1. orthorhombic ordered Ba0.5Sr0.5TiO3 (Amm2, No. 38): GGA-PBE theoretical band gap 1.95 eV [experiment: Ba0.5Sr0.5TiO3 (alloy, Pm-3m): optical gap 3.2 eV (film, spin-coated at 8000 rpm on Si(100), annealed 850 C, reflectance Tauc plot)]
2. matlockite-type BaFCl (P4/nmm): r2SCAN meta-GGA lowest optical phonon at the zone centre (negative if imaginary) 82.52 cm⁻¹